Simulation summary

Within DFT-r2SCAN, SrCaAsI (Pmm2) (+0.5% biaxial strain in the (001) plane) is found to have a volume of 45 Å³ per atom.